## Y2ZrN3 (P-3m1), at 4 GPa
HSE12s results
electronic density of states near the Fermi level (within about 0.2 eV): 0.162 states/eV per atom